Calculated properties

The (100) surface plane of Ga2FeY8 (C2/m) (8.5 Å film) was studied in PBEsol, where its E_vac − EF equals 3.2 eV. The point defect O_F (5-fold site) in ZrK2F6 (C2/c) (1 in 24) was studied in WC, where its M_tot per cell equals 1 Bohr magnetons and its maximum local spin moment equals 0.876 Bohr magnetons. Nb substituting for Ti (site 1 of 2) in D024 TiPd3 (P63/mmc) (1 in 12) was studied in LDA, where its near-Fermi-level density of states (DOS, window half-width ≈ 0.4 eV) equals 0.586 states/eV per atom. Within N12-SX, the (001) surface plane of VMg4O5 (I4/m) (4.2 Å film) (remark: not the ground state) is found to have an electron affinity (EA) of 1.3 eV.